Simulation summary

| compound | symmetry | case | method | E_f [eV] |
|---|---|---|---|---|
| ordered In₀.₁₂₅Ga₀.₈₇₅As | F4̄3m | neutral In-site vacancy, In-rich growth conditions | DFT (r2SCAN) | 3.32 |
| cobalt scandium bromide CoSc₇Br₁₂ | R3̄ | neutral Sc-site vacancy, Sc-rich growth, Wyckoff site 3b at x = 0, y = 0, z = 0.5 | r2SCAN+rVV10 | 1.58 |